Simulation summary

Compound  Space group  Functional  Result
In(SeO3)(OH)  P-1  r²SCAN  mean atoms-in-molecules (AIM) charge on In 2.07 e; mean atoms-in-molecules (AIM) charge on H 0.62 e; mean atoms-in-molecules (AIM) charge on Se 2.07 e; mean atoms-in-molecules (AIM) charge on O -1.19 e
Nb2Co2Ir  P4/mbm  r²SCAN  mean atoms-in-molecules (AIM) charge on Nb 1.31 e; mean atoms-in-molecules (AIM) charge on Co -0.69 e; mean atoms-in-molecules (AIM) charge on Ir -1.23 e
orthorhombic CuCe2RbTe4  No. 63  r2SCAN+rVV10  mean atoms-in-molecules (AIM) charge on Rb 0.79 e; mean atoms-in-molecules (AIM) charge on Ce 1.68 e; mean atoms-in-molecules (AIM) charge on Cu 0.19 e; mean atoms-in-molecules (AIM) charge on Te -1.09 e
triclinic MnAg2LiCl6  No. 1  r2SCAN+U  mean atoms-in-molecules (AIM) charge on Li 0.91 e; mean atoms-in-molecules (AIM) charge on Ag 0.73 e; mean atoms-in-molecules (AIM) charge on Mn 1.48 e; mean atoms-in-molecules (AIM) charge on Cl -0.64 e
nepheline (Al4Na3KSi4O16)  -  r²SCAN  mean atoms-in-molecules (AIM) charge on K 0.87 e; mean atoms-in-molecules (AIM) charge on Na 0.90 e; mean atoms-in-molecules (AIM) charge on Al 2.58 e; mean atoms-in-molecules (AIM) charge on Si 3.33 e; mean atoms-in-molecules (AIM) charge on O -1.70 e
LaCoAl  Pnma  r²SCAN  mean atoms-in-molecules (AIM) charge on La 1.11 e; mean atoms-in-molecules (AIM) charge on Co -1.72 e; mean atoms-in-molecules (AIM) charge on Al 0.61 e
monoclinic AuSbI4  No. 15  r2SCAN+rVV10  mean atoms-in-molecules (AIM) charge on Au 0.00 e; mean atoms-in-molecules (AIM) charge on Sb 1.03 e; mean atoms-in-molecules (AIM) charge on I -0.26 e
rhombohedral Ni15Cr2Y2  No. 166  r²SCAN  mean atoms-in-molecules (AIM) charge on Y 1.74 e; mean atoms-in-molecules (AIM) charge on Cr 0.67 e; mean atoms-in-molecules (AIM) charge on Ni -0.32 e
cubic HgLi3  No. 225  r²SCAN  mean atoms-in-molecules (AIM) charge on Li 0.85 e; mean atoms-in-molecules (AIM) charge on Hg -2.54 e
monoclinic HfAg3F9  No. 9  r²SCAN  mean atoms-in-molecules (AIM) charge on Ag 1.15 e; mean atoms-in-molecules (AIM) charge on Hf 2.90 e; mean atoms-in-molecules (AIM) charge on F -0.71 e
monoclinic Ta2Hf2C3  No. 12  r²SCAN  mean atoms-in-molecules (AIM) charge on Hf 1.60 e; mean atoms-in-molecules (AIM) charge on Ta 1.55 e; mean atoms-in-molecules (AIM) charge on C -2.10 e
cubic aluminum antimonide  -  r2SCAN+rVV10  mean atoms-in-molecules (AIM) charge on Al 1.81 e; mean atoms-in-molecules (AIM) charge on Sb -1.81 e
tetragonal SnNi2Ho2  No. 127  r²SCAN  mean atoms-in-molecules (AIM) charge on Ho 1.45 e; mean atoms-in-molecules (AIM) charge on Ni -1.04 e; mean atoms-in-molecules (AIM) charge on Sn -0.83 e
orthorhombic KCuCO3F  No. 26  r2SCAN+U  mean atoms-in-molecules (AIM) charge on K 0.88 e; mean atoms-in-molecules (AIM) charge on Cu 1.32 e; mean atoms-in-molecules (AIM) charge on C 2.36 e; mean atoms-in-molecules (AIM) charge on O -1.27 e; mean atoms-in-molecules (AIM) charge on F -0.76 e
CsAcMnS4  P21/m  r2SCAN+rVV10  mean atoms-in-molecules (AIM) charge on Cs 0.83 e; mean atoms-in-molecules (AIM) charge on Mn 1.20 e; mean atoms-in-molecules (AIM) charge on Ac 2.09 e; mean atoms-in-molecules (AIM) charge on S -1.03 e
tetragonal SrBa4F10  No. 87  r²SCAN  mean atoms-in-molecules (AIM) charge on Ba 1.71 e; mean atoms-in-molecules (AIM) charge on Sr 1.73 e; mean atoms-in-molecules (AIM) charge on F -0.86 e